In2AlGaO6 (R3, No. 146) was studied in GGA-PBEsol, where its formation enthalpy equals -2.07 eV/atom. YInGe2O7 (C2) was studied in MACE-MPA-0 (machine-learned potential), where its formation enthalpy equals -2.28 eV/atom.